Computed values

Calculations on an O atom (bonded to S, and to Si of the surface) of intact adsorbed MeSO3H on dehydrated amorphous SiO2 with strained, exposed Si sites and 1.4 free OH/nm² (adsorbate coverage of 0.69 per nm²) with HSE06 ΔSCF on r2SCAN+rVV10 geometries (remark: its lab check passed, but had no case like this; one small patch, and a learned potential made the glass; the surface is metastable, as it has a lower form; at best metastable, as a reacted form is lower) yield a core-level O 1s binding energy (from the vacuum level of the adsorbate-free surface, calibrated to one measured line) of 539.74 eV and a core-level O 1s binding-energy shift (relative to the substrate's own line) of 1.58 eV.